Computed values

## In$_{4}$Al$_{2}$AsSb$_{5}$ [P3m1]
HISS results
effective mass of electrons: 0.08 m_0